* Tl3InS4 [I422]: optB86b-vdW (remark: doubtful: the cell and its end members may not have kept one structure) TlS–InS mixing energy (I4/mcm endmembers as reference) 96.17 meV per atom
* TlInS2 [I222]: r2SCAN meta-GGA (remark: doubtful: the cell and its end members may not have kept one structure) TlS–InS mixing energy (I4/mcm endmembers as reference) 1.904 meV per atom
* TlIn3S4 [I-42m]: PET-OMat-S (machine-learned potential) (remark: doubtful: the cell and its end members may not have kept one structure) TlS–InS mixing energy (I4/mcm endmembers as reference) 97.84 meV per atom